Computed values

r2SCAN meta-GGA gives CsCl-type IrGa (remark: doubtful: differences from other cells or methods may come from unequal k-meshes, smearings or other settings) a modulus of rigidity (Hill average) of 52.17 GPa, an E_VRH of 146.0 GPa, an elastic modulus C11 of 303.4 GPa, an elastic modulus C12 of 212.1 GPa, an elastic modulus C44 of 57.03 GPa and a VRH Poisson's ratio of 0.400.
MACE-MPA-0+D3(BJ) (machine-learned potential) gives Sn3ZrSe8 (space group P-3m1) a modulus of rigidity (Hill average) of 17.86 GPa, an E_VRH of 43.73 GPa, an elastic modulus C11 of 95.90 GPa, an elastic modulus C12 of 27.52 GPa, an elastic modulus C13 of 5.09 GPa and an elastic modulus C33 of 25.89 GPa.
r2SCAN meta-GGA gives Mg2CdZnO4 (space group No. 6) a modulus of rigidity (Hill average) of 37.73 GPa, an E_VRH of 102.7 GPa, a VRH Poisson's ratio of 0.361, a polycrystalline P-wave velocity of 6.083 km/s and a polycrystalline transverse sound velocity of 2.835 km/s.
PET-OMat-S (machine-learned potential) gives rock-salt tin arsenide a modulus of rigidity (Hill average) of 38.60 GPa, an E_VRH of 96.83 GPa, an elastic modulus C11 of 163.0 GPa, an elastic modulus C12 of 17.08 GPa and an elastic modulus C44 of 24.47 GPa.